Calculated properties

We ran r2SCAN on BeP2Sc2Se [No. 187] (remark: doubtful: the cell is unstable against strain in DFT) and found that its elastic stiffness constant C11 is 97.82 GPa, its elastic stiffness constant C12 is 41.87 GPa, its elastic stiffness constant C13 is 47.06 GPa, its elastic stiffness constant C33 is 173.9 GPa and its elastic stiffness constant C44 is -21.52 GPa. When AsGa4NSb2 [No. 160] is calculated with MACE-MPA-0 (machine-learned potential), the elastic stiffness constant C11 is 54.07 GPa, the elastic stiffness constant C12 is 52.31 GPa, the elastic stiffness constant C13 is 29.88 GPa, the elastic stiffness constant C33 is 102.1 GPa and the elastic stiffness constant C44 is 20.72 GPa.